With DD-PBE0 on HSE06 geometries, we obtain for the complex formed by Ca on the Al site and an O-site vacancy in sapphire (aluminium oxide) (charge 0, spin 1/2, about C1 symmetry, nucleus: Al with 5 O at 1.80 to 1.97 Å, 2.91 Å from the atom with the most spin) (remark: the isotropic part lacks core polarization) an isotropic hyperfine parameter a for ²⁷Al of 81.3 MHz and a ²⁷Al anisotropic hyperfine constant b (A∥ = a + 2b) of 10.5 MHz. With DD-PBE0 on HSE06 geometries, we obtain for Pt on the Al site in 2H-aluminum nitride (charge +1, spin 1, about C3v symmetry, nucleus: Al with 4 N at 1.87 to 1.91 Å, 2.99 Å from the atom with the most spin, mean of 3 alike) (remark: the isotropic part lacks core polarization) an isotropic hyperfine parameter a for ²⁷Al of -4.14 MHz and a ²⁷Al anisotropic hyperfine constant b (A∥ = a + 2b) of 0.41 MHz.